DFT results

Compound  Space group  Case  Method  Result
trigonal Zn4Mg4S5Se3  P3m1, no. 156  -  PBEsol+D3(BJ)  calculated widest gap in the density of states around EF 1.587 eV; calculated E_LUMO − E_HOMO 1.587 eV
Rb2Mo3As3  P-6m2  neutral Mo-on-As antisite (site 1 of 2), 32-atom cell, from the pure elements  r2SCAN  E_f 4.21 eV
(010) orthorhombic Cu5Ag surface  Amm2, no. 38  d_slab = 7.9 Å  PBEsol  WF 4.48 eV
monoclinic GaInCo4Y4  C2, no. 5  -  HSE06  DOS near EF (about ±0.4 eV) 0.483 states/eV per atom; DOS spin polarization near EF -18.41 %; highest spin magnetic moment among all atomic sites 1.935 μB
monoclinic CaSeO3  P21/c, no. 14  substitutional indium on the selenium site, substitution level 1/8  r²SCAN+D4  substitution energy E_sub 1.40 eV
rhombohedral Zn7S4Se3  R3, no. 146  substitutional bromine on the selenium site, substitution level 1/6  PBEsol  substitution energy E_sub 1.58 eV
Ni3La2Si2  -  film with its surfaces parallel to the (001) planes, slab thickness of about 12 Å, surface indexed in the ordered cell  HSE06  DOS near EF (about ±0.2 eV) 0.469 states/eV per atom
(100) tetragonal SnAg2BeS4 surface  I-4, no. 82  d_slab = 11.3 Å  r2SCAN  surface formation energy 0.78 J/m2